First-principles data

Crystal & Space group & System & measured & Theory & Remark & Result \\
\hline
IrZn$_3$ & I4/mmm, no. 139 & - & - & DFT-HSE06 & - & atomic volume 14 Å³ per atom \\
Hf$_2$InW & P4/mmm, no. 123 & - & - & PET-OMat-S (machine-learned potential) & - & K$_0$ 121 GPa \\
LaInO3 & P63/mmc & at 8 GPa & - & DFT-PBEsol & - & lowest Γ-point phonon frequency excluding acoustic modes (imaginary reported as negative) 68.61 1/cm \\
CdHg$_2$MgTe$_4$ & I$\bar{4}$, no. 82 & - & - & DFT-r2SCAN & - & mass per unit volume 6.219 g/cm^3; mean nearest-neighbor separation 2.816 angstrom; cell parameter a 6.535 angstrom; c-axis length 13.11 angstrom; average distance from the Mg site to its 4 nearest neighbors 2.799 angstrom \\
BaCa3ZnAg & Imm2 & - & - & HISS & - & N(E) within ~0.4 eV of E$_F$ 0.736 states/eV per atom; enthalpy of mixing ΔH$_{mix}$ from the P4mm end members BaCa$_3$Zn$_2$ and BaCa$_3$Ag$_2$ 6.392 meV per atom \\
SnSe (tin monoselenide) & I4/m, no. 87 & - & SnSe (Pnma): density = 6.18 g/cm³ (theoretical (fully dense) density) & r2SCAN+rVV10 & - & mass per unit volume 5.048 g/cm^3; mean nearest-neighbor separation 2.701 angstrom; cell parameter a 11.56 angstrom; c-axis length 3.893 angstrom; avg. distance from Sn to its 3 NNs 2.749 angstrom \\
CdFr$_2$Te$_2$ & Ibam, no. 72 & - & - & PET-MAD-S 1.6 (machine-learned potential) & - & atomic volume 48 Å³ per atom \\
Li2SrSnTe2Se2 & Fmm2 & - & - & r2SCAN+D3(BJ)-ATM & - & harmonic average of the effective mass of holes over crystal directions 0.620 m0 \\
NiTi$_2$ & I4/mmm, no. 139 & ε$_{biax}$ = -1.2% in the (001) plane & - & EAM (force field) & - & strain-induced change in total energy 0.616 meV per atom; average in-plane normal stress (+ tensile, − compressive) -0.516 GPa \\
In2Al5P3As4 & R3m & - & - & SCAN+rVV10 & - & atomic volume 23 Å³ per atom \\
ordered Pt$_3$In$_{0.5}$Al$_{0.5}$ & P4/mmm, no. 123 & - & - & DFT-HSE06 & - & K$_0$ 232 GPa \\
CuAu-I-type MnPd & - & under uniaxial strain of +3% in the [001] direction & unstrained MnPd (CuAuI type, P4/mmm): ordered moment = 4.4 μB (for Mn, 298 K, neutron diffraction) & r2SCAN+SOC & - & N(E) within ~0.4 eV of E$_F$ 0.344 states/eV per atom; maximum site-projected spin moment 4.128 μB; largest single-atom μ$_{orb}$ (magnitude) 0.005 μB \\
ordered Ba$_{0.5}$Sr$_{0.5}$Te & R3m, no. 160 & - & - & DFT-r2SCAN & without LO-TO splitting & maximum zone-center phonon frequency (no LO-TO splitting) 141 1/cm \\
GaHfZnZr & F222, no. 22 & - & - & HISS & - & calculated bandgap 0.0 eV \\
P$_2$ScTi$_2$Zr & I4mm, no. 107 & - & - & PET-OMat-S (machine-learned potential) & - & elastic stiffness coefficient c$_{44}$ 96.52 GPa; Hill-averaged Poisson ratio 0.232; polycrystalline longitudinal elastic wave velocity v$_l$ 7.094 km s⁻¹; transverse elastic wave velocity in the polycrystal 4.194 km s⁻¹; Debye temperature derived from elastic moduli 543.1 K \\
Al$_2$C$_4$Ti$_5$V & P$\bar{3}$m1, no. 164 & - & - & MACE-MPA-0 (machine-learned potential) & - & formation energy per atom -0.8 eV per atom \\
HSbSrZn & P3m1, no. 156 & - & - & HLE17 & - & calculated bandgap 1.7 eV \\
Ag$_2$BGaS$_4$ & I$\bar{4}$, no. 82 & - & - & DFT (LDA) & - & calculated bandgap 1.5 eV \\
Ca$_2$SiO$_4$ (dicalcium silicate) & P2$_1$/m, no. 11 & - & - & r2SCAN+D3(BJ)-ATM & - & calculated direct band gap 5.024 eV \\
Sc4As3Te & Cmmm & - & - & PET-MAD-S 1.6 (machine-learned potential) & - & atomic volume 22 Å³ per atom \\
MgSe$_2$Sn & P6$_3$mc, no. 186 & - & - & BEEF-vdW & doubtful: the differences between the cells may be largely numerical noise or rounding; without LO-TO splitting & maximum zone-center phonon frequency (no LO-TO splitting) 293 1/cm \\
PdRh2Ga3 & P4/mmm & - & - & PET-OMat-S (machine-learned potential) & - & elastic stiffness coefficient c$_{44}$ 57.03 GPa; Hill-averaged Poisson ratio 0.362; polycrystalline longitudinal elastic wave velocity v$_l$ 4.696 km s⁻¹; transverse elastic wave velocity in the polycrystal 2.182 km s⁻¹; Debye temperature derived from elastic moduli 300.6 K \\
ordered In$_{0.25}$Al$_{0.75}$Sb & P$\bar{4}$m2, no. 115 & - & - & SCAN & - & harmonic average of the effective mass of holes over crystal directions 0.155 m0 \\
ZnTe (zinc telluride) & - & under uniaxial strain of +1.5% in the [111] direction & unstrained ZnTe (cubic, F-43m): band gap = 2.25 eV (300 K) & CAM-B3LYP & - & calculated bandgap 4.6 eV \\
YSc3In2N6 & P3m1 & - & - & r2SCAN+D3(BJ)-ATM+SOC & - & harmonic average of the effective mass of holes over crystal directions 0.426 m0 \\
CoB & P63/mmc & on the lattice of PtB & - & DFT-PBEsol & - & lowest Γ-point phonon frequency excluding acoustic modes (imaginary reported as negative) 95.12 1/cm \\
CHfNZr & I4$_1$md, no. 109 & - & - & PET-MAD-S 1.6 (machine-learned potential) & - & elastic stiffness coefficient c$_{44}$ 133.9 GPa; Hill-averaged Poisson ratio 0.192; polycrystalline longitudinal elastic wave velocity v$_l$ 6.521 km s⁻¹; transverse elastic wave velocity in the polycrystal 4.027 km s⁻¹; Debye temperature derived from elastic moduli 572.1 K \\
CrRh$_2$Sn & I4/mmm, no. 139 & ε = +2% along [110], all other strain components zero & - & DFT-r2SCAN & - & N(E) within ~0.4 eV of E$_F$ 0.539 states/eV per atom; largest normal-mode wavenumber at the simulation cell's Brillouin-zone center 237.7 1/cm; maximum site-projected spin moment 3.283 μB; strain-induced change in total energy 5.739 meV per atom; uniaxial tensile stress (negative in compression) 5.748 GPa \\
Ag2CuSiS4 & I-4 & - & - & DFT-r2SCAN & - & N(E) within ~0.2 eV of E$_F$ 0.790 states/eV per atom \\
ordered Mg$_{0.75}$Zn$_{0.25}$Se & R$\bar{3}$m, no. 166 & - & - & DFT-PBEsol & - & lowest Γ-point phonon frequency excluding acoustic modes (imaginary reported as negative) 52.19 1/cm \\
CdMnTe2 & Pmm2 & - & - & DFT-PBEsol & not the ground state; without LO-TO splitting & maximum zone-center phonon frequency (no LO-TO splitting) 193 1/cm \\
BeTe$_4$Zn$_3$ & Pm, no. 6 & - & - & DFT-r2SCAN & - & atomic volume 27 Å³ per atom \\